Simulation summary

r2SCAN+U predicts that NiMoO4 (P-421m) (remark: the magnetic order is undecided) has a net spin moment of 0.3 μB/atom.
r2SCAN predicts that triclinic Sn2Si (P-1, #2) has a net spin moment of 0.0 μB/atom.
r2SCAN predicts that trigonal Ag7Mg7Fe3AlO3F27 (P3, #143) has a net spin moment of 0.0 μB/atom.
r2SCAN gives orthorhombic SmMnAlGe (Cmcm, #63) (remark: 4f moments left out) a net spin moment of 0.0 μB/atom.
r2SCAN gives trigonal Er2LuC2 (P3m1, #156) (remark: 4f moments left out; the magnetic order is undecided) a net spin moment of 0.1 μB/atom.
r2SCAN gives Ca5Pd3N5 (P4/mmm) a net spin moment of 0.0 μB/atom.
r2SCAN+rVV10 gives ScPtGe2As5 (P21/m) a net spin moment of 0.0 μB/atom.
r2SCAN predicts that trigonal BaSn2AsN (P3m1, #156) has a net spin moment of 0.0 μB/atom.